First-principles data

Al-site Mg (Mg_Al) in tialite (Al2TiO5) was studied in r²SCAN with HSE06 band edges, where its unpaired electrons (charge +2) equals 1, its unpaired electrons (charge +1) equals 0.00, its unpaired electrons (charge 0) equals 1 and its unpaired electrons (charge -1) equals 0.00.

Within r²SCAN with HSE06 band edges, Ta-site Ti (Ti_Ta) in monoclinic Ba2BiTaO6 (remark: The perfect crystal gains by a distortion that a defect or a carrier set off in another calculation, so it is probably unstable at 0 K, and these numbers are for the undistorted form) is found to have a unpaired electrons (charge -1) of 0.00 and a unpaired electrons (charge -2) of 1.